Simulation summary

Pb7S4Se3 (R-3m), -1% uniaxial deformation along [11-20] by SevenNet-0 (machine-learned potential) => E(ε) − E(0) 0.364 meV per atom, uniaxial normal stress (compression negative) -0.411 GPa
Ga5AlP6 (P3m1), +1% (0001) biaxial strain by PET-OMat-S (machine-learned potential) => E(ε) − E(0) 2.538 meV per atom, ⟨σ_∥⟩ (tension positive) 1.873 GPa
ordered Zr0.2Ti0.8N (Immm), (001)-plane biaxial strain: +2%, cell clamped out of plane by GFN1-xTB (tight binding) => E(ε) − E(0) 13.58 meV per atom, ⟨σ_∥⟩ (tension positive) 9.889 GPa
NiPt (P-6m2), +3.6% uniaxial strain along [0001] by DFT-PBEsol (remark: doubtful) => E(ε) − E(0) 13.49 meV per atom
cobalt monoboride (Cmcm), +2.4% uniaxial deformation along [100], cell otherwise fixed by DFT-PBEsol (remark: doubtful: it includes the strain energy of another functional's geometry) => E(ε) − E(0) 16.54 meV per atom
ordered Hf0.25Ti0.75O2 (P-4m2), -1% (100) biaxial strain by SevenNet-0+D3(BJ) (machine-learned potential) => E(ε) − E(0) 2.231 meV per atom, ⟨σ_∥⟩ (tension positive) -2.998 GPa
KSrCO3F (P-6m2), +1.5% uniaxial strain along [0001], other dimensions held by DFT-r2SCAN => E(ε) − E(0) 1.148 meV per atom, uniaxial normal stress (compression negative) 1.494 GPa
ordered Sn0.25Ge0.25Si0.5O2 (P2/m), +2% uniaxial deformation along [010] by SevenNet-0 (machine-learned potential) => E(ε) − E(0) 4.288 meV per atom, uniaxial normal stress (compression negative) 7.025 GPa
MgZnAl4O8 (F-43m), +1.2% biaxial strain in the (001) plane by MACE-MPA-0+D3(BJ) (machine-learned potential) => E(ε) − E(0) 2.193 meV per atom, ⟨σ_∥⟩ (tension positive) 3.044 GPa
ordered In0.4Ga0.2Al0.4P (Cm), -1% (010) biaxial strain by WC => E(ε) − E(0) 2.138 meV per atom, ⟨σ_∥⟩ (tension positive) -1.533 GPa
tetragonal CsAuCl3 perovskite (I4/mmm), +2.4% uniaxial strain along [001], other dimensions held by MACE-MPA-0+D3(BJ) (machine-learned potential) => E(ε) − E(0) 2.043 meV per atom, uniaxial normal stress (compression negative) 0.855 GPa
PtPdZn2 (Pmmm), +2% biaxial strain in the (001) plane by PET-OMAD-S (machine-learned potential) => E(ε) − E(0) 9.150 meV per atom, ⟨σ_∥⟩ (tension positive) 5.223 GPa
indium antimonide-I, -1.2% uniaxial deformation along [111] by DFT-PBE => E(ε) − E(0) 0.967 meV per atom, uniaxial normal stress (compression negative) -0.720 GPa
high-temperature clinoenstatite (magnesium metasilicate), (001)-plane biaxial strain: +1.5%, cell clamped out of plane by PET-OMat-S (machine-learned potential) => E(ε) − E(0) 3.368 meV per atom, ⟨σ_∥⟩ (tension positive) 3.032 GPa
BiNb2SbS4 (P-3m1), +0.5% (0001) biaxial strain by PET-OMat-S (machine-learned potential) => E(ε) − E(0) 0.694 meV per atom, ⟨σ_∥⟩ (tension positive) 1.019 GPa
LiOH (P4/nmm), +1% biaxial strain in the (001) plane by PET-OMat-S+D3(BJ) (machine-learned potential) => E(ε) − E(0) 0.523 meV per atom, ⟨σ_∥⟩ (tension positive) 0.904 GPa
MoSeTe, 2D sheet, biaxially strained in plane by +4.5% by RPBE => E(ε) − E(0) 43.71 meV per atom, mean in-plane stress (σ_xx + σ_yy)/2 (negative in compression) 3.981 N/m
BiSb3Te6 (R3m), -1.2% uniaxial deformation along [1-100] by PBE+D3(BJ) => E(ε) − E(0) 0.738 meV per atom, uniaxial normal stress (compression negative) -0.622 GPa
Mo6CaS8 (R-3), -1.6% uniaxial deformation along [0001] by PET-OMat-S (machine-learned potential) => E(ε) − E(0) 1.945 meV per atom, uniaxial normal stress (compression negative) -2.284 GPa
GeSiCSn (P3m1), +1.6% (0001) biaxial strain by DFT-HSE06 (remark: doubtful: it includes the strain energy of another functional's geometry) => E(ε) − E(0) 14.18 meV per atom
Li7TaO6 (R3), +4.5% uniaxial strain along [0001] by PET-MAD-S 1.6 (machine-learned potential) => E(ε) − E(0) 8.307 meV per atom, uniaxial normal stress (compression negative) 6.304 GPa
14H-silicon carbide, +0.8% (0001) biaxial strain by DFT-PBEsol => E(ε) − E(0) 1.980 meV per atom, ⟨σ_∥⟩ (tension positive) 4.605 GPa
Fe3Ni2 (C2/m), -1.5% uniaxial strain along [001] by PET-OMat-S (machine-learned potential) => E(ε) − E(0) 2.476 meV per atom, uniaxial normal stress (compression negative) -4.822 GPa
ordered Ta0.5Nb0.5WS2Se2 (P-6m2), -1.6% (0001) biaxial strain by optB88-vdW (remark: doubtful: it includes the strain energy of another functional's geometry) => E(ε) − E(0) 22.71 meV per atom